{"compound": "ZB indium(III) phosphide", "system": "nearest-neighbor Se(P)–P(In) pair, charge +1, atom: In with 3 P at 2.52 to 2.55 Å and 1 Se at 2.62 Å, 2.6 Å from the defect", "method": "PBEsol ΔSCF on r2SCAN geometries", "remark": "such values missed their lab check, which had only other elements; one k-point can split like atoms by about 0.3 eV", "In 3d binding energy shift with respect to the pristine bulk [eV]": 0.28}
{"compound": "amorphous mixed oxide of indium, gallium and zinc in the atomic proportions 1:2:1", "system": "In atom (with a share of the trapped electrons; neighbours O at 2.16, 2.28 and 2.52 Å; nearest metal Ga at 3.02 Å; 2.48 Å from the defect) at interstitial H (charge -1; as a hydroxyl; nearest metals In at 2.5 Å, Zn at 2.6 Å, In at 2.7 Å, In at 2.7 Å and Zn at 2.8 Å)", "method": "r2SCAN ΔSCF", "remark": "not checked against measurements; a learned potential made the glass; it may ionize in a larger cell; metals trap two of the electrons, and in HSE06 such forms are almost never as stable as charge +1; includes a lasting rearrangement of the glass; without the cell's charged background, about 0.2 eV higher per unit of positive charge", "In 3d core-level binding energy shift relative to the In average in the defect-free film [eV]": -0.51}
{"compound": "amorphous In-Ga oxide (In:Ga = 2:1)", "system": "In atom (with a share of the trapped electrons; neighbours O at 2.12, 2.19, 2.20 and 2.27 Å; nearest metal In at 2.77 Å; 3.79 Å from the defect) at interstitial H (charge -1; as a hydroxyl; nearest metals In at 2.4 Å, In at 2.5 Å, In at 2.5 Å, In at 2.6 Å and Ga at 3.0 Å)", "method": "HSE06 ΔSCF on r2SCAN geometries", "remark": "not checked against measurements; a learned potential made the glass; metals trap two of the electrons, and in HSE06 such forms are almost never as stable as charge +1; includes a lasting rearrangement of the glass; without the cell's charged background, about 0.2 eV higher per unit of positive charge", "In 3d core-level binding energy shift relative to the In average in the defect-free film [eV]": -0.57}
{"compound": "wurtzite gallium(III) nitride", "space_group": "P6₃mc", "system": "nearest-neighbor Zn(Ga)–In(Ga) pair, charge -1, atom: In with 4 N at 2.08 to 2.12 Å, part of the defect", "method": "r2SCAN ΔSCF", "remark": "such values missed their lab check, which had only other elements", "In 3d core-level binding energy shift relative to substitutional In on the Ga site in charge state 0 [eV]": -0.48, "initial-state contribution to the In 3d core-level shift relative to substitutional In on the Ga site in charge state 0 [eV]": -0.47, "final-state screening term in ΔE_B(In 3d) relative to In_Ga(q = 0) [eV]": -0.01}
{"compound": "amorphous ternary oxide containing indium and gallium in a mole ratio of 3 to 1", "system": "In atom (with a share of the trapped electrons; neighbours O at 2.24, 2.25, 2.30 and 2.33 Å; nearest metal In at 3.01 Å; 1.65 Å from the defect) at an O vacancy (charge 0; the missing O was bonded to 3 In and 1 Ga; nearest metals In at 1.7 Å, In at 2.0 Å, Ga at 2.4 Å, In at 2.7 Å and In at 3.6 Å)", "method": "HSE06 ΔSCF on r2SCAN geometries", "remark": "not checked against measurements; a learned potential made the glass", "In 3d core-level binding energy shift relative to the In average in the defect-free film [eV]": -0.12}
{"compound": "amorphous ternary oxide containing indium and gallium in a mole ratio of 1 to 1", "system": "In atom (neighbours O at 2.07, 2.08, 2.09 and 2.31 Å; H at 1.83 Å; nearest metal In at 3.28 Å; 1.83 Å from the defect) at an O vacancy holding one H (charge -1; as H on metal; the missing O was bonded to 3 In and 1 Ga; nearest metals Ga at 1.7 Å, In at 2.0 Å, In at 2.4 Å, In at 2.7 Å and In at 2.9 Å)", "method": "HSE06 ΔSCF on r2SCAN geometries", "remark": "not checked against measurements; a learned potential made the glass; the structure isn't a minimum in HSE06; it may ionize in a larger cell; metals trap two of the electrons, and in HSE06 such forms are almost never as stable as charge +1; without the cell's charged background, about 0.2 eV higher per unit of positive charge", "In 3d core-level binding energy shift relative to the In average in the defect-free film [eV]": -0.15}
{"compound": "amorphous In-Ga-Zn oxide (In:Ga:Zn = 2:1:2)", "system": "metal with a share of the trapped electrons at an O vacancy (charge 0)", "method": "HSE06 ΔSCF on r2SCAN geometries", "remark": "not checked against measurements; a learned potential made the glass; some sites may ionize in a larger cell", "mean In 3d core-level binding-energy shift over the 5 sites bonded to 5 O (relative to the In mean in the defect-free film) [eV]": -0.45}
{"compound": "amorphous InGaZnO₄ cooled from the melt at 3 K/ps", "system": "In atom (with a share of the trapped electrons; neighbours O at 2.07, 2.12 and 2.13 Å; nearest metal In at 2.86 Å; 1.89 Å from the defect) at an O vacancy (charge 0; the missing O was bonded to 2 In and 2 Zn; nearest metals In at 1.9 Å, In at 1.9 Å, Zn at 2.2 Å, Zn at 2.3 Å and Ga at 3.4 Å)", "method": "LAK ΔSCF on r2SCAN geometries", "remark": "not checked against measurements; a learned potential made the glass", "In 3d core-level binding energy shift relative to the In average in the defect-free film [eV]": -0.08}
{"compound": "amorphous ternary oxide containing indium and zinc in a mole ratio of 1 to 1", "system": "In atom (with a share of the trapped electrons; neighbours O at 2.22, 2.27, 2.29 and 2.58 Å; H at 2.02 Å; nearest metal Zn at 2.79 Å; 1.53 Å from the defect) at an O vacancy with one H 2.3 Å away (charge -1; as H on metal; the missing O was bonded to 1 In and 3 Zn; the metals nearest to the vacant site are In at 1.5 Å, Zn at 1.7 Å, Zn at 1.9 Å, Zn at 2.4 Å and Zn at 3.4 Å)", "method": "LAK ΔSCF on r2SCAN geometries", "remark": "not checked against measurements; a learned potential made the glass; it may ionize in a larger cell; metals trap two of the electrons, and in HSE06 such forms are almost never as stable as charge +1; without the cell's charged background, about 0.2 eV higher per unit of positive charge", "In 3d core-level binding energy shift relative to the In average in the defect-free film [eV]": -0.01}
{"compound": "amorphous ternary oxide containing indium and zinc in a mole ratio of 2 to 1", "system": "In atom (with a share of the trapped electrons; neighbours O at 2.16, 2.17 and 2.19 Å; H at 1.91 Å; nearest metal In at 2.91 Å; 1.56 Å from the defect) at an O vacancy with one H 2.5 Å away (charge -1; as H on metal; the missing O was bonded to 4 In; the metals nearest to the vacant site are In at 1.6 Å, In at 1.9 Å, In at 2.4 Å, In at 2.6 Å and Zn at 3.6 Å)", "method": "r2SCAN ΔSCF", "remark": "not checked against measurements; a learned potential made the glass; it may ionize in a larger cell; metals trap two of the electrons, and in HSE06 such forms are almost never as stable as charge +1; without the cell's charged background, about 0.2 eV higher per unit of positive charge", "In 3d core-level binding energy shift relative to the In average in the defect-free film [eV]": -0.42}
{"compound": "amorphous mixed oxide of indium, gallium and zinc in the atomic proportions 4:1:1", "system": "In atom (with a share of the trapped electrons; neighbours O at 2.13, 2.21, 2.28 and 2.31 Å; nearest metal Ga at 2.60 Å; 1.92 Å from the defect) at an O vacancy with one H 3.2 Å away (charge -1; as H on metal; the missing O was bonded to 2 In, 1 Ga and 1 Zn; the metals nearest to the vacant site are Ga at 1.5 Å, In at 1.9 Å, In at 2.1 Å, Ga at 3.7 Å and In at 3.8 Å)", "method": "r2SCAN ΔSCF", "remark": "not checked against measurements; a learned potential made the glass; it may ionize in a larger cell; metals trap two of the electrons, and in HSE06 such forms are almost never as stable as charge +1; includes a lasting rearrangement of the glass; without the cell's charged background, about 0.2 eV higher per unit of positive charge", "In 3d core-level binding energy shift relative to the In average in the defect-free film [eV]": -0.15}
{"compound": "amorphous form of In₂O₃", "system": "In atom (with a share of the trapped electrons; neighbours O at 2.15, 2.20, 2.22, 2.32 and 2.48 Å; nearest metal In at 2.82 Å; 3.98 Å from the defect) at interstitial H (charge -1; as a hydroxyl; nearest metals In at 2.5 Å, In at 2.6 Å, In at 2.7 Å, In at 2.8 Å and In at 2.9 Å)", "method": "r2SCAN ΔSCF", "remark": "not checked against measurements; a learned potential made the glass; it may ionize in a larger cell; metals trap two of the electrons, and in HSE06 such forms are almost never as stable as charge +1; includes a lasting rearrangement of the glass; without the cell's charged background, about 0.2 eV higher per unit of positive charge", "In 3d core-level binding energy shift relative to the In average in the defect-free film [eV]": -0.07}
{"compound": "a-SiO₂/a-InGaZnO₄ stack", "system": "In atom (bonded to 3 O at 2.00 to 2.27 Å and 1 N at 2.09 Å; bonded to the added N; 0.1 Å into the amorphous SiO2 from the interface) at an O vacancy with added N (charge -1; 1.3 Å into the amorphous InGaZnO4 from the interface) in a stack", "method": "r2SCAN ΔSCF on HSE06 geometries", "remark": "atoms' shifts narrowly missed their lab check; one small model of the interface", "In 3d CLS vs. the same atom with the defect absent [eV]": -0.53}
{"compound": "amorphous In-Ga oxide (In:Ga = 1:5)", "system": "In atom (with a share of the trapped electrons; neighbours O at 2.24, 2.25, 2.27 and 2.28 Å; nearest metal In at 2.95 Å; 5.06 Å from the defect) at interstitial H (charge -1; as a hydroxyl; nearest metals Ga at 2.4 Å, Ga at 2.7 Å, In at 2.7 Å, Ga at 2.8 Å and In at 3.2 Å)", "method": "LAK ΔSCF on r2SCAN geometries", "remark": "not checked against measurements; a learned potential made the glass; it may ionize in a larger cell; metals trap two of the electrons, and in HSE06 such forms are almost never as stable as charge +1; without the cell's charged background, about 0.2 eV higher per unit of positive charge", "In 3d core-level binding energy shift relative to the In average in the defect-free film [eV]": -0.89}
{"compound": "a-HfO₂/a-In₂O₃ stack", "system": "In atom (bonded to 5 O at 2.03 to 2.28 Å; 4.2 Å from the defect's centre; 3.1 Å into the amorphous In2O3 from the interface) at an O vacancy with added N (charge +5; 0.4 Å into the amorphous In2O3 from the interface) in a stack", "method": "HSE06 ΔSCF", "remark": "atoms' shifts narrowly missed their lab check; one small model of the interface; includes a wider rearrangement of the stack; an unsure alignment; atoms move off their sites; the passivant doesn't stay bonded at the defect; a lower structure may be missing", "In 3d CLS vs. the same atom with the defect absent [eV]": 0.54}
{"compound": "amorphous Al2O3 on amorphous InGa3Zn2O8", "system": "In atom (bonded to 6 O at 2.06 to 2.41 Å; 2.3 Å from the defect's centre; 5.4 Å into the amorphous InGa3Zn2O8 from the other interface) at an O vacancy (charge 0; 6.5 Å into the amorphous InGa3Zn2O8 from the interface) in a stack", "method": "PBEsol ΔSCF on HSE06 geometries", "remark": "atoms' shifts narrowly missed their lab check; one small model of the interface", "E_B − ⟨E_B⟩ for In 3d (average taken inside the amorphous InGa₃Zn₂O₈ without the defect) [eV]": 0.18, "initial-state contribution to the In 3d core-level shift relative to the mean line position inside defect-free amorphous InGa₃Zn₂O₈ [eV]": 0.37, "final-state contribution to the In 3d core-level shift relative to the mean line inside defect-free amorphous InGa₃Zn₂O₈ [eV]": -0.19}
{"compound": "amorphous In-Ga-Zn oxide (In:Ga:Zn = 10:1:1)", "system": "In atom (neighbours O at 2.05, 2.07, 2.09, 2.18 and 2.42 Å; nearest metal In at 3.17 Å; 3.77 Å from the defect) at interstitial H (charge +1; as a hydroxyl; nearest metals In at 2.8 Å, Zn at 2.8 Å, In at 2.9 Å, Ga at 3.4 Å and In at 3.7 Å)", "method": "LAK ΔSCF on r2SCAN geometries", "remark": "not checked against measurements; a learned potential made the glass; includes a lasting rearrangement of the glass; without the cell's charged background, about 0.2 eV higher per unit of positive charge", "In 3d core-level binding energy shift relative to the In average in the defect-free film [eV]": -0.08}
{"compound": "amorphous mixed oxide of indium, gallium and zinc in the atomic proportions 2:1:1", "system": "In atom (with a share of the trapped electrons; neighbours O at 2.09, 2.10, 2.21, 2.32 and 2.49 Å; nearest metal In at 2.89 Å; 4.07 Å from the defect) at interstitial H (charge -1; as a hydroxyl; nearest metals Zn at 2.6 Å, In at 2.7 Å, In at 3.0 Å, In at 3.1 Å and In at 3.1 Å)", "method": "r2SCAN ΔSCF", "remark": "not checked against measurements; a learned potential made the glass; metals trap two of the electrons, and in HSE06 such forms are almost never as stable as charge +1; includes a lasting rearrangement of the glass; without the cell's charged background, about 0.2 eV higher per unit of positive charge", "In 3d core-level binding energy shift relative to the In average in the defect-free film [eV]": -0.48}
{"compound": "amorphous mixed oxide of indium, gallium and zinc in the atomic proportions 1:3:2", "system": "In atom (with a share of the trapped electrons; neighbours O at 2.16, 2.25, 2.27 and 2.28 Å; nearest metal Zn at 2.72 Å; 1.8 Å from the defect) at an O vacancy (charge 0; the missing O was bonded to 2 In and 2 Zn; nearest metals Zn at 1.4 Å, In at 1.8 Å, Zn at 2.3 Å, In at 3.1 Å and Zn at 3.2 Å)", "method": "r2SCAN ΔSCF", "remark": "not checked against measurements; a learned potential made the glass", "In 3d core-level binding energy shift relative to the In average in the defect-free film [eV]": -0.27}
{"compound": "amorphous mixed oxide of indium, gallium and zinc in the atomic proportions 2:3:1", "system": "In atom (neighbours O at 2.05, 2.07, 2.09 and 2.11 Å; nearest metal Zn at 2.83 Å; 2.69 Å from the defect) at interstitial H (charge +1; as a hydroxyl; nearest metals Ga at 2.3 Å, In at 2.6 Å, In at 2.7 Å, In at 2.9 Å and In at 2.9 Å)", "method": "LAK ΔSCF on r2SCAN geometries", "remark": "not checked against measurements; a learned potential made the glass; without the cell's charged background, about 0.2 eV higher per unit of positive charge", "In 3d core-level binding energy shift relative to the In average in the defect-free film [eV]": 0.08}
{"compound": "amorphous mixed oxide of indium, gallium and zinc in the atomic proportions 5:1:3", "system": "In atom (with a share of the trapped electrons; neighbours O at 2.14, 2.19, 2.24 and 2.25 Å; nearest metal In at 2.91 Å; 2.26 Å from the defect) at an O vacancy holding one H (charge -1; as H on metal; the missing O was bonded to 2 In and 2 Zn; nearest metals Zn at 1.7 Å, Zn at 2.0 Å, In at 2.3 Å, In at 2.4 Å and Ga at 3.5 Å)", "method": "r2SCAN ΔSCF", "remark": "not checked against measurements; a learned potential made the glass; it may ionize in a larger cell; metals trap two of the electrons, and in HSE06 such forms are almost never as stable as charge +1; without the cell's charged background, about 0.2 eV higher per unit of positive charge", "In 3d core-level binding energy shift relative to the In average in the defect-free film [eV]": -0.17}
{"compound": "amorphous mixed oxide of indium, gallium and zinc in the atomic proportions 3:1:1", "system": "In atom (neighbours O at 2.07, 2.08, 2.10, 2.13 and 2.23 Å; nearest metal Zn at 3.05 Å; 2.74 Å from the defect) at interstitial H (charge +1; as a hydroxyl; nearest metals In at 2.6 Å, Ga at 2.7 Å, In at 2.7 Å, In at 2.9 Å and In at 3.0 Å)", "method": "r2SCAN ΔSCF", "remark": "not checked against measurements; a learned potential made the glass; without the cell's charged background, about 0.2 eV higher per unit of positive charge", "In 3d core-level binding energy shift relative to the In average in the defect-free film [eV]": 0.49}